Calculated properties

crystal; space group; system; functional; remark; result
Ta2NbC3; P-3m1; Va_Nb^0, 48-atom cell; HSE12s; -; density of electronic states g(E) within roughly 0.4 eV on either side of the Fermi level 0.255 states/eV per atom
MgGa; Cmcm; Pb_Mg, 1 in 12; SCAN; -; density of electronic states g(E) within roughly 0.4 eV on either side of the Fermi level 0.302 states/eV per atom
CoPdNi6; Cmmm; -; DFT (PBEsol); -; "density of electronic states g(E) within roughly 0.4 eV on either side of the Fermi level 1.383 states/eV per atom; DOS spin polarization near EF -65.31 %; largest local spin magnetic moment μ_spin 1.823 Bohr magnetons"
HfZrCoSi2; I-4m2; -; DFT (PBEsol); doubtful: it relaxed to a cell whose proportions differ from the given one's by over 8%; "density of electronic states g(E) within roughly 0.4 eV on either side of the Fermi level 0.810 states/eV per atom; DOS spin polarization near EF 12.89 %; shear modulus (VRH average) 38.55 GPa; Hill-averaged Young's modulus 106.5 GPa; largest local spin magnetic moment μ_spin 0.728 Bohr magnetons; Poisson's ratio (Voigt–Reuss–Hill average) 0.381"